{"compound": "zinc blende Ga0.75Sc0.25N with Lu on 12.5% of the cation sites", "system": "stress-free, one quasi-random Ga30Sc12Lu6N48 cell", "method": "r²SCAN+rVV10", "remark": "not checked against measurements", "a-axis lattice constant [Å]": 4.658}
{"compound": "rock-salt MgO with 2 Be for Mg in 16 formula units", "system": "one quasi-random cell, (001) film clamped to the lattice of TiN, space group P1, pseudocubic axes a ≤ b", "method": "r²SCAN+rVV10", "remark": "not checked against measurements", "a-axis lattice constant [Å]": 4.219, "unit cell parameter b [Å]": 4.235, "cell parameter along the c axis [Å]": 4.129, "cell volume per formula unit [Å³]": 18.44, "maximum absolute deviation of the lattice angles α, β, γ from 90° [deg]": 0.6}